Computed values

Task: estimate the PBE0-D3(BJ)//ωB97X-D3(BJ) result for the gas-phase reaction e + CaCl2 → CaCl + Cl⁺ + 2e (remark: not checked against measurements).
Answer: thermochemical threshold at 0 K 17.82 eV

Q: What does HSE give for Si migration by the interstitial mechanism in hexagonal La2O3 [P-3m1] (path: the lowest for long-range travel within one plane, charge 0) (remark: a rival form or path lies close; not checked against measurements)?
A: The activation volume for migration (positive when the barrier increases with pressure) is 2.4 Å³, the strain derivative of the migration barrier for biaxial strain in the (001) plane (tensile positive) is 38 meV/%, the min. dE_m/dε over orientations (uniaxial stress ∥ [100], tensile ε > 0) is -28 meV/% and the upper limit over orientations of the slope of hopping barrier versus tensile strain, uniaxial loading along [100] is 74 meV/%.

Task: estimate the r²SCAN result for O interstitial near the SiO2/Si3N4 interface (1.9 Å into the amorphous SiO2 from interface 1, bonded to 2 Si at charge +2, bonded to 2 Si at charge -2, Fermi level at the VBM of amorphous Si3N4, against O2 molecules) (remark: one site in one model; includes a wider rearrangement of the stack; the defect moves or rebonds away from this site; not checked against measurements).
Answer: formation energy of the defect with charge q = 0 -0.90 eV

Q: What does r²SCAN+rVV10//rev-vdW-DF2 give for the elementary step cyclo[CH2CH2CH2CH2CH2CH2CH2CH]* → cyclo[CH2CH2CH2CH2CH2CH2CHCH]* + H* on the Al/Ir-terminated IrAl(110) surface (remark: the same calculation in rev-vdW-DF2 missed its lab check)?
A: The E_a from the adsorbed reactant is 0.51 eV.

Task: estimate the CCSD(T)//ωB97X-D3(BJ) result for the reaction CH2NH2(g) + e⁻ → NH2(g) + CH2⁻(g) (parent molecule: aminomethyl radical) (remark: not checked against measurements).
Answer: thermochemical threshold at 0 K 3.65 eV

Task: estimate the PBE0-D3(BJ)/SMD//B3LYP-D4 result for the aqueous oxidation of the Si-Si bond of SiH(GeH3)(SiH3)-SiH3 (a cluster model of SiGe) by HO2⁻ (3 additional explicit waters, etchant concentration 1 mol L⁻¹, via a stepwise oxidation mechanism, not the lowest route located) (remark: this method missed its lab check).
Answer: free energy of activation ΔG_act (25 °C, max. rise from reactants or any prior minimum) 54.5 kJ mol⁻¹

Q: What does PBE0-D3(BJ) give for gaseous MgCp(CF3)?
A: The shortest Mg-C distance, centre to ligand is 2.139 angstrom, the longest Mg-C bond length, centre to ligand is 2.295 angstrom, the IAO atomic charge at the Mg centre is 1.59 e and the Bader charge of the central Mg atom is 1.65 e.

Q: What does r²SCAN ΔSCF on r²SCAN+rVV10 geometries give for a Cl atom (bonded to Si of the surface) of reacted HCl (split into Cl (on Si) and H (on Si)) on bare NiSi(010), in the setting Pnma, whose b is the shortest axis (coverage 0.89 per nm²) (remark: not checked against measurements; the thin slab distorts; the surface is metastable, as it has a lower form; other products may be lower)?
A: The ΔBE(Cl 2p3/2) vs. Cl bonded to H in HCl(g) (adsorbate-free surface work function Φ added) is -4.04 eV, the Cl 2p3/2 BE shift, initial-state part (adsorbate-free surface WF added, reference: Cl bonded to H in gas-phase HCl) is -0.29 eV and the final-state relaxation contribution to the Cl 2p3/2 chemical shift from chlorine bonded to hydrogen in the free HCl molecule, vacuum-referenced by adding the adsorbate-free surface's work function is -3.75 eV.